Within r2SCAN, Cs2SnTe3 in C2/m is found to have a net magnetic moment μ of 0.0 μB per atom. a (101)-oriented Cd2Nb2O7 surface in #122 was studied in r2SCAN, where its surface formation energy equals 1.7 J/m^2.